Computed values

Task: estimate the transition-state theory on optB88-vdW//r2SCAN+rVV10 result for tricarbonyl(cycloheptatriene)molybdenum adsorbed on a full inhibitor layer of pyridine (bound by pyridine → C5H4N* + ½ H2; 4.7 per nm²) on clean tungsten (110) surface (1.48 nm² cell, gas at 10 Pa) (remark: not checked against measurements; with estimated vibrations).
Answer: log10 of the fractional coverage of physisorbed or chemisorbed intact molecules in equilibrium with the gas at 250 °C, not counting reactions -7.6

Task: estimate the transition-state theory on rev-vdW-DF2//r2SCAN+rVV10 result for MoF6 adsorbed on aminated (001) surface of monoclinic HfO2 with bridging NH2 and OH densities of 3.8 and 3.8 nm⁻², respectively (1.06 nm² cell, gas at 10 Pa) (remark: not checked against measurements; includes a surface proton's move; the slab has a lower form).
Answer: log10 of the fractional coverage of physisorbed or chemisorbed intact molecules in equilibrium with the gas at 250 °C, not counting reactions -5.6

Q: What does transition-state theory on r2SCAN+rVV10 give for Mo(CO)6 adsorbed on a full inhibitor layer of 3-hexyne (bound by hexyne → C6H9* + ½ H2; 2.8 per nm²), less one molecule per cell, on bare TiN(100) surface (1.78 nm² cell, gas at 10 Pa) (remark: not checked against measurements; with estimated vibrations)?
A: The log10 of the fractional coverage of physisorbed or chemisorbed intact molecules in equilibrium with the gas at 250 °C, not counting reactions is -5.3.

Q: What does transition-state theory on rev-vdW-DF2//r2SCAN+rVV10 give for Co(CO)3(NO) adsorbed on a full inhibitor layer of (dimethylamino)trimethylsilane (bound by SiMe3(NMe2) + H* → SiC3H9* + C2H7N; 2.8 per nm²), less one molecule per cell, on amorphous SiO2 with 4.1×10¹⁴ OH/cm² (1.45 nm² cell, gas at 10 Pa) (remark: not checked against measurements; one patch of a glass that a learned potential made; the slab has a lower form; with estimated vibrations)?
A: The log10 of the fractional coverage of physisorbed or chemisorbed intact molecules in equilibrium with the gas at 250 °C, not counting reactions is -9.3.